First-principles data

HSE06-D3(BJ)//r²SCAN+rVV10 predicts that the etch step F2(g) → 2 F (together on a further Si), with the surface's Si-Si and Si-H parted, and Si-H formed (the first reaction of F2 near the Si-Si dimer bond of (*Si)2(*SiH)SiF) on Si(100) 2×1 with both atoms of every dimer bearing one H (1.18 nm² cell) (remark: r2SCAN+rVV10 missed its lab check on barriers; another bond may react more easily; the saddle may be that of another motion) has a reaction barrier with respect to the adsorbed reactant of 0.05 eV, an energy of the TS referenced to the separated reactants of 0.00 eV and an overall energy barrier (largest energy rise from any state to any later state) of 0.05 eV.
r²SCAN molecular dynamics predicts that the recoil ejection of AlF from the surface of bare α-Al₂O₃(0001) treated so that O is replaced by 2 F (7.3 per nm²) (kick along the outward normal to the group AlF as a whole with ligands that it shared with its neighbours, which has 2 Al-O, 3 Al-F and 1 F-Al bonds to the surface and whose Al lies 1.30 Å below the highest atom, 1.37 nm² cell at 0 K, one trajectory after a recoil of 8.921 eV, the departing fragment being the kicked atoms with any ligands that hung on them, less any that have broken away) (remark: may be off, as the trajectory didn't conserve energy well) has a departing fragment's kinetic energy normal to the surface at 8.88 fs of 6.96 eV, a departing fragment's kinetic energy normal to the surface at 19.06 fs of 4.78 eV, a departing fragment's kinetic energy normal to the surface at 31.86 fs of 3.09 eV, a departing fragment's kinetic energy normal to the surface at 47.88 fs of 1.88 eV, a departing fragment's kinetic energy normal to the surface at 64.65 fs of 1.84 eV and a departing fragment's kinetic energy normal to the surface at 84.25 fs of 1.27 eV.
DFT (PBEsol) predicts that Bi substituting for Cu at the Σ9 (221)[1-10] symmetric tilt grain boundary in fcc Cu (one Bi atom per 0.39 nm² of boundary, pulled along its normal at 0 K with the lateral lattice held, 80-site bicrystal 5.1 Å across at its narrowest with boundaries 12 Å apart) (remark: not checked against measurements; the boundary with Bi gave way in part first, so it may depend much on the loading steps; too small to tell from the scatter between runs) has a gain in theoretical tensile strength over the clean boundary (negative if weakened) of -8.6 %.
PBEsol on r²SCAN geometries predicts that Ge on O's site in IrO2 (P42/mnm) (remark: not checked against measurements) has a heat of solution of germanium (references: bulk Ge, O₂) of 5.33 eV.
DD-PBE0 on HSE06 geometries predicts that S on O's site in monoclinic ZrO2 (P21/c) (charge +3, spin 1/2, on the O site with 3 Zr at a mean 2.09 Å, about C1 symmetry, nucleus: O with 3 Zr at 2.11 to 2.27 Å and 1 S at 2.20 Å, 2.2 Å from the atom with the most spin) (remark: this charge is never the stable one) has a Fermi contact hyperfine coupling a_iso of ¹⁷O of -27.2 MHz, an axial component of the ¹⁷O hyperfine tensor, (A∥ − A_iso)/2 of -20.9 MHz, a ¹⁷O quadrupole coupling constant of -3.27 MHz and a ∫(ρ↑ − ρ↓) dV over the atom's Voronoi cell of 0.126 electrons.
LAK on r²SCAN geometries gives an In atom (bonded to 6 O; 3.95 Å from the defect) at an O vacancy holding one H (charge +1; as H on metal; the missing O was bonded to 3 In and 1 Zn; nearest metals In at 2.1 Å, In at 2.2 Å, Zn at 2.2 Å, In at 2.4 Å and Ga at 2.9 Å) in amorphous In-Ga-Zn-O (In:Ga:Zn = 3:1:1) (remark: such values missed their lab check, which had only other elements; a learned potential made the glass) a ¹¹⁵In NQCC (C_Q) of 120 MHz.
ωB97M-V/SMD//B3LYP-D4 gives Si–Ge bond cleavage in SiF₃-Ge(SiH₃)₃ (a cluster model of SiGe) by OH⁻ in aqueous solution (3 further explicit waters, etchant at 1 mol/L, associative path) (remark: this method missed its lab check; in ωB97M-V/SMD it lies below a neighboring minimum, so is no barrier from that side) a TS4 Gibbs energy ΔG referenced to the separate reactants at 25 °C (transfer of hydrogen) of -64.5 kJ mol⁻¹ and a Gibbs energy of the hydrogen-transfer transition state TS5 referenced to infinitely separated reactants at 25 °C of -62.3 kJ mol⁻¹.
RPBE on r²SCAN+rVV10 geometries predicts that an isolated Cr adatom on free-standing 1H-phase monolayer MoS₂ with one S vacancy in the top surface, strained biaxially by +6% (tensile) (remark: not checked against measurements; from below, a trap on the path costs more to leave) has a through-sheet diffusion barrier from above, starting at the landing site of 1.01 eV and a penetration barrier from below, relative to the landing site of 0.33 eV.
rev-vdW-DF2 predicts that bond cleavage in N₂O* to yield NO* and N* on Ir(111) with an acetylacetonate adlayer of 3.1 ligands nm⁻² (1.61 nm² cell, acac: acetylacetonate) (remark: not checked against measurements; an adsorbed state may be short-lived; the layer rearranges into a lower form than its reference; the layer has a lower arrangement that the search missed; the search may have missed a lower arrangement of the layer) has a reaction energy for separately adsorbed reactants and products of -0.65 eV.
TASK on r²SCAN geometries gives Zn₂SnO₄ (P₄₁₂₂) doped with 3.1×10^21 cm^-3 Mo on Sn sites (25% substitution) (periodic array of neutral dopants, at the undoped r2SCAN lattice, no spin-orbit coupling) (remark: not checked against measurements) a theoretical first moment of the lowest majority-spin in-gap impurity band above the VBM of 1.92 eV, a theoretical E_IB,bottom − E_V for the lowest majority-spin impurity band in the gap of 1.78 eV, a theoretical upper edge of the lowest impurity band for majority spin in the forbidden gap relative to the valence-band top of 2.05 eV, an occupied fraction of the lowest majority-spin defect band in the energy gap of 100 %, a Mo weight of the lowest majority-spin impurity band in the band gap of 73 % and a share of the lowest majority-spin impurity band in the gap residing on Mo's neighboring atoms of 17 %.
RPBE//rev-vdW-DF2 gives the reaction Al(N(CH3)2)(dmap)* → Al(N(CH3)2)* + dmap* on Al/Cu-terminated θ-CuAl2(101) (dmap: 1-dimethylamino-2-propoxide) (remark: DFT didn't follow the whole path) a reaction barrier measured from the adsorbed reactant of 1.11 eV.
PBEsol on rescaled r²SCAN geometries predicts that migration of the boron interstitial in zirconium(III) nitride (Fm3̄m) (at rest B takes a site of N and pushes that atom out) (remark: not checked against measurements) has an E_m (3D diffusion, without ZPE) of 2.41 eV and a ZPE-corrected 3D migration barrier (ZPE from r2SCAN) of 2.38 eV.
r2SCAN meta-GGA predicts that cobalt monoaluminide (Pm3̄m) (in compression along [100], other stresses relaxed) (remark: run without spin, though a magnetic state lies lower at the highest stress; past the first instability in r2SCAN) has a relative volume change at 8% compressive strain of -3.9 %, a relative volume change at 10% compressive strain of -4.8 %, a relative volume change at 12% compressive strain of -5.8 %, a relative volume change at 14% compressive strain of -6.7 %, a relative volume change at 16% compressive strain of -7.4 % and a relative volume change at 18% compressive strain of -8.2 %.
r2SCAN meta-GGA predicts that interstitial C near the interface of amorphous Al2O3 on amorphous InGaZn4O7 (5.7 Å into the amorphous InGaZn4O7 from interface 2, bonded to 3 O at charge +4, bonded to 1 In + 2 O at charge +2) (remark: one site in one model; one charge is only metastable; the glass itself may hold the carrier; includes a wider rearrangement of the stack; not converged with the cell's size; an unsure charge correction; its depth differs with its charge; the same calculation in HSE06 missed its lab check) has a Fermi level above the amorphous InGaZn₄O₇ VBM at which charge states +4 and +2 have equal formation energy of 1.75 eV.
DD-PBE0 on HSE06 geometries gives a titanium substitutional on hafnium paired with a hydrogen interstitial (Ti_Hf–Hᵢ) in polar orthorhombic hafnium(IV) oxide (Pca2₁) (charge -2, spin 1/2, about C1 symmetry, nucleus: Hf with 7 O at 2.05 to 2.22 Å, 3.4 Å from the atom with the most spin) (remark: the electron may be partly the host's own) a ∫(ρ↑ − ρ↓) dV over the atom's Voronoi cell of 0.001 electrons.
rev-vdW-DF2 predicts that the reaction Hf(NH2)CpCl3* → Hf(NH2)CpCl2* + Cl* on Hf/N-terminated HfN(100) (remark: this method missed its lab check) has a reaction barrier measured from the adsorbed reactant of 0.46 eV.